Calculated properties

Formula & Space group & Theory & Magnetic moment [μB per atom] \\
\hline
ordered WTe$_{0.5}$Se$_{0.5}$S & Amm2 & r²SCAN+rVV10 & 0.00 \\
Ti$_3$SnO$_8$ & Pm & B3LYP & 0.00 \\
Ta$_2$P & P6$_3$/mmc & r2SCAN & 0.00 \\
Mg$_3$Zr$_4$N$_7$ & C2/m & r²SCAN+rVV10 & 0.00 \\